Computed values

Task: estimate the r²SCAN+rVV10 with HSE06 band edges result for potassium substituting for indium (K_In) in zinc-blende InP in F-43m (in the growth that favours it most, with chemical potentials relative to the elements of -0.86 eV for K and -0.34 eV for In) (remark: not checked against measurements).
Answer: formation energy (charge -2, Fermi level at VBM) 5.19 eV

Q: What does r2SCAN give for a Zn atom (bonded to 5 O; 2.82 Å from the defect) at interstitial H (charge +1; as a hydroxyl; nearest metals Zn at 2.4 Å, Ga at 2.5 Å, In at 2.7 Å, Zn at 2.8 Å and Ga at 3.1 Å) in non-crystalline In–Ga–Zn oxide with [In]:[Ga]:[Zn] = 2:1:1 (remark: not checked against measurements; a learned potential made the glass; without the cell's charged background, about 0.2 eV higher per unit of positive charge; with the core hole its sign may differ)?
A: The Zn 1s BE shift (initial state only) vs. mean Zn BE of the defect-free film is -0.12 eV and the Zn 1s binding energy shift without final-state effects, relative to the same atom in the absence of the defect is 0.16 eV.

Q: What does r²SCAN on r²SCAN+rVV10 geometries give for Ge-for-Zr substitution at the (010)-plane 180° ferroelectric domain wall in o-phase (Pca2_1) ZrO2 (with the tetragonal pattern reversed and the polar layers in register, which is locally Pbca, charge 0, defect at (0, 0, 0) of the non-polar parent's cell, one defect per 54 Å² of wall) (remark: not checked against measurements)?
A: The defect–wall interaction energy, with attraction counted as positive is -0.002 eV and the absolute value of the defect energy difference between the two domains is 0.000 eV.

Task: estimate the r²SCAN+rVV10 result for one H2 molecule in BSG (Si30B8O72, B:Si = 4:15) (at one cell's bottleneck, in a ring of 8 Si and 8 O atoms, centred 2.09 Å from the nearest atom of the undisturbed glass, closest contact H to O 2.41 Å, at the transition state) (remark: the glass is a bond-switching model).
Answer: sum of the net Bader charges of the molecule's atoms 0.00 e, molecular bond distance d_mol 0.741 Å, maximum atomic displacement of the glass 0.36 Å and glass strain energy 0.14 eV

Q: What does DLPNO-CCSD(T)/CBS//B3LYP-D4 plus ωB97M-V/SMD solvation give for the aqueous cleavage of the Si-O bond of Si(OH)3-OSiH3 (a cluster model of SiO2) by OH⁻ (3 further explicit waters, etchant at 1 mol/L, associative path) (remark: this method missed its lab check)?
A: The reactant-complex free energy at 25 °C, referenced to the free reactants is -16.3 kJ mol⁻¹, the ΔG‡(TS1) vs. separated reactants (Si–O formation + H transfer, 25 °C) is 41.6 kJ mol⁻¹, the free energy of the adduct intermediate relative to the isolated reactants at 25 °C is 6.9 kJ mol⁻¹, the relative free energy of TS2 at 25 °C (Si-O cleavage, separated reactants taken as zero) is 30.4 kJ mol⁻¹ and the free energy of the product complex with respect to the isolated reactants at 25 °C is -12.2 kJ mol⁻¹.

Task: estimate the r2SCAN result for an O atom (bonded to 1 In, 1 Ga and 2 Zn at 1.85 to 2.32 Å) in amorphous In-Ga-Zn oxide (In:Ga:Zn = 1:1:2) (defect-free, quenched sample 4) (remark: such values missed their lab check; a learned potential made the glass; the sign means little, as η is near 1).
Answer: NQCC C_Q for ¹⁷O -2.98 MHz and electric field gradient asymmetry parameter 0.97

Q: What does PBEsol ΔSCF on r²SCAN+rVV10 geometries give for a Hf atom (bonded to 3 N and 5 C) of intact adsorbed HfCp(NMe2)3 on bare Mo(110) (coverage 0.89 per nm²) (remark: its lab check passed, but had no case like this; its calibration, in a metal, may not carry over; less sure for a transition metal in a compound)?
A: The binding energy of the Hf 4f7/2 photoemission line (zero at the Fermi level, calibrated using one measured line) is 15.54 eV.

Q: What does harmonic transition-state theory on r²SCAN+rVV10//rev-vdW-DF2 give for the reaction CoCp2* → Co(Cp)* + (Cp)* on Al/Co-terminated CoAl(110) (remark: the same calculation in rev-vdW-DF2 missed its lab check on barriers; the energy of spin polarization is rev-vdW-DF2's; the saddle has no imaginary mode on a rigid slab; DFT didn't follow the whole path; the slab's lower magnetic state isn't used)?
A: The lg(k_rev/s⁻¹) at 300 °C, site-normalised, unit coverages is -8.8.

Task: estimate the scalar-relativistic PBE0 result for the isolated neutral Sc–Tc diatomic system (lowest electronic state found, head-on collision, by centre-of-mass energy) (remark: not checked against measurements).
Answer: distance of closest approach r_0 at E = 1 eV 1.597 Å, distance of closest approach r_0 at E = 3 eV 1.528 Å, distance of closest approach r_0 at E = 10 eV 1.399 Å, distance of closest approach r_0 at E = 30 eV 1.231 Å, distance of closest approach r_0 at E = 100 eV 1.006 Å and distance of closest approach r_0 at E = 300 eV 0.800 Å

Task: estimate the r²SCAN+rVV10 result for the etch step *Al + *OH + HF(g) + NH3(g) → *Al-F + H2O(g) + NH3(g) (HF turning OH into H2O, with NH3 as the proton's relay) on AlN(0001) face with θ_OH = 3/4 and θ_H2O = 1/4 on the topmost Al sites (1.00 nm² cell) (remark: one edge is a state of the slab's back; other bonds change too; the polar slab has an unscreened field; the surface is metastable, as it has a lower form).
Answer: E_HOMO of the reacted slab (E_vac = 0, any gas product removed) -6.78 eV and E_LUMO of the reacted slab (E_vac = 0, any gas product removed) -3.52 eV

Task: estimate the rev-vdW-DF2 with spin-orbit coupling result for an untwisted (0°) bilayer of PtSe2 atop ZrS2 with the bottom-to-top stacking sequence AbC BcA (sites lettered from the bottom, anions in capitals, strained to a common lattice) (remark: not checked against measurements).
Answer: VB edge position at Γ relative to E_vac on the upper side -5.609 eV, proportion of the valence-band-edge state localised in layer 1 from the bottom 0.00 %, proportion of the valence-band-edge state localised in layer 2 from the bottom 100 %, conduction band minimum at M relative to the top vacuum level -5.355 eV, proportion of the conduction-band-edge state localised in layer 1 from the bottom 99 % and proportion of the conduction-band-edge state localised in layer 2 from the bottom 1 %

Task: estimate the r2SCAN result for copper substituting for tantalum (Cu_Ta) in hexagonal Ta5N6 in P63/mcm (the lowest of the inequivalent sites) (remark: not checked against measurements; the ideal crystal is unstable in this method).
Answer: Cu impurity formation energy, referenced to bulk Cu and bulk Ta 1.63 eV